Calculated properties

Zr impurity at the coincidence-matched Ru(0001)/Ta(110) (bcc) heterointerface, 0.76 nm² of interface per solute atom, supercell with 6:5 surface cells, rotation angle 19.5°, in-plane strains in Ta of 0.2% and -1.8% | r²SCAN (remark: not checked against measurements; an idealized interface, with no sites tried inside the Ta; the conductor would break within itself first) | free-surface segregation energy from a substitutional site in bulk Ru (negative if bound) (solute on the Ru fracture surface) -1.41 eV